Crystal, Space group, Case, Theory, Remark, Result
Te(SH)₂ → Te(SH) + SH (gas phase), -, -, B2GP-PLYP-D3(BJ)//ωB97X-D3(BJ), not checked against measurements, bond dissociation energy at 0 K 2.13 eV
single As-for-Al substitution 2.1 Å under the mixed Al–Co termination of CoAl(110), -, -, rev-vdW-DF2, -, perpendicular height of arsenic measured from the outermost atoms of the clean surface -2.11 Å; distance of As from the ideal lattice position 0.01 Å; As–Co NN distance 2.31 Å; net charge on arsenic (Bader partitioning) -0.24 e; greatest distance moved by a host atom 0.14 Å
Al(Me-amd)(CH3)2 adsorbed on Ru(0001), -, "Me-amd: N,N'-dimethylacetamidinate", optB88-vdW//rev-vdW-DF2, "the same calculation in rev-vdW-DF2 missed its lab check on binding energies; a bond is so stretched that an adsorbate may be little more than its pieces; some starts fell apart, so it may be short-lived", "G_ads (harmonic), 10 Pa, 200 °C -0.77 eV; G_ads (harmonic), 10 Pa, 300 °C -0.41 eV; G_ads (harmonic), 10 Pa, 400 °C -0.04 eV"
Zn segregant at the Σ3 (111)[11̄0] STGB in bcc Mo, -, "substitutional at the most compressed Mo site, one solute per 0.69 nm²", r2SCAN meta-GGA, this method missed its lab check, segregation energy relative to a substitutional site in bulk Mo (negative = favorable segregation) -0.61 eV
"cleavage of hydrogen from surface-bound AlH(CH₃)₂Cl, with Al(CH₃)₂Cl and H both staying adsorbed, on Al₃Ta(110) terminated by aluminum", -, -, rev-vdW-DF2, this method missed its lab check, activation barrier relative to the adsorbed reactant 0.73 eV
OsSi, "Pm3̄m, no. 221", substitutional Si on the Os sublattice paired with a single Os vacancy, r2SCAN + transition-state theory with r2SCAN vibrations, this method missed its lab check on diffusion in compounds; its lowest form is 2 × Os vacancy plus Si interstitial; uses lower magnetic states in which it wasn't relaxed, "lg D of the migrating defect, D in cm² s⁻¹, 300 °C -28.7"
additional N atom in a-TiSi, -, ensemble average over cells, r2SCAN meta-GGA, not checked against measurements; a learned potential made the glass, zero-point correction to the activation energy of permeation (from N2 gas) -0.01 eV
"hydroxylated monoclinic ZrO2(-111), with 4.5 bridging OH per nm²", -, "O atom (in C4H10O3P; bonded to P; accepting an H bond from O) of reacted BuPO3H2 (split into C4H10O3P (on Zr) and H (on O)), coverage 0.75 per nm²", r2SCAN on r2SCAN+rVV10 geometries, other products may be lower, "ground-state q_Bader(O) -1.49 e; Bader charge on O in the core-hole state, including the charge of the hole -0.83 e; increase in the adsorbate's Bader electron population with the core hole (an overestimate of the charge transfer) 0.17"
gas-phase dissociative ionization e⁻ + InMe(iPr) → InMe + iPr⁺ + 2 e⁻, -, -, B2GP-PLYP-D3(BJ)//ωB97X-D3(BJ), not checked against measurements, 0 K thermochemical limit for the reaction 8.01 eV
"the aqueous conversion of [Ti(H3SiO4)(OH)5]²⁻ (octahedral, singlet, ligand bound by 1 O, protonated at O ×3) to [TiO(H3SiO4)(OH)3]²⁻ (square pyramidal, singlet, ligand bound by 1 O, protonated at O ×3)", -, "balanced by liquid water; ligand, in any protonation state: silicate", ωB97M-V/SMD//B3LYP-D4 with no outer waters, not checked against measurements, change in standard Gibbs free energy at 25 °C -17.9 kJ mol⁻¹
Si, "Fd3̄m, no. 227", "W_i at the Lomer dislocation, Burgers vector 1/2⟨110⟩, line along ⟨110⟩, glide plane (001), core structure: 5/7 ring, one defect per 15.4 Å of line", r2SCAN meta-GGA, the crystal between the cell's cores is strongly sheared, "dNN(W) at the dislocation core, q = 0 2.39 Å; Löwdin atomic charge of W at the dislocation core (defect charge state 0) 0.24 e; distance of the lowest-energy site from the dislocation core centre, charge state 0 4.7 Å; excess Voronoi volume of its most stable site in the clean dislocation core, for charge state 0 1.6 %"
bare TiN(100), -, "reaction MoO2Cl2 → MoO2Cl* + Cl* at a full inhibitor layer of 1,2,4-triazole (bound by triazole → C2H2N3* + ½ H2; 5.6 per nm²), 1.78 nm² cell", r2SCAN+rVV10, -, Bader net atomic charge of the reacting Ti at the saddle point 1.96 e; Bader net atomic charge of the reacting Mo at the saddle point 2.53 e; Bader net atomic charge of the reacting Cl at the saddle point -0.71 e
Si-N bond breaking in silicon nitride (modeled by the cluster Si(OH)₃-N(SiH₃)₂) by an aqueous F⁻/NH₄⁺ etchant, -, associative route in 1 M pre-associated etchant with 3 extra explicit solvent waters, LC-ωPBE-D3(BJ)/SMD//B3LYP-D4, this method missed its lab check, ΔGPC relative to isolated reactants (T = 25 °C) 7.1 kJ mol⁻¹
gas-phase dissociative electron attachment e⁻ + SnMeEt → SnEt + CH3⁻, -, -, CCSD(T)//ωB97X-D3(BJ), not checked against measurements, 0 K thermochemical limit for the reaction 2.32 eV
4H-SiC, -, "substitutional Nb on the Si site, k configuration on the Si sublattice, M(q = 0) = 1 μ_B, M(q = -1) = 2 μ_B", DD-r2SCAN, such values missed their lab check, "E(q = 0, Req of q = -1) − E(q = 0, Req of q = 0) 0.37 eV; Huang–Rhys factor in charge state 0, starting from the geometry of charge state -1 8.1; effective vibrational quantum ħΩ at charge 0 along the generalized coordinate Q between charge states 0 and -1 38 meV; E(q = -1, Req of q = 0) − E(q = -1, Req of q = -1) 0.34 eV; Huang–Rhys factor in charge state -1, starting from the geometry of charge state 0 7.7; effective vibrational quantum ħΩ at charge -1 along the generalized coordinate Q between charge states 0 and -1 36 meV"
amorphous indium gallium zinc oxide (In:Ga:Zn = 2:3:1 in atomic ratio) with interstitial oxygen, -, "charge 0, as a peroxide ion, with O bonded to In at 2.10 Å, In at 2.13 Å, and O bonded to Ga at 1.91 Å, In at 2.33 Å", r2SCAN meta-GGA, a learned potential made the glass, "O–O bond length 1.458 Å; ω_max of the defect (harmonic, host fixed) 942 cm⁻¹; average Bader charge of those O atoms -0.68 e"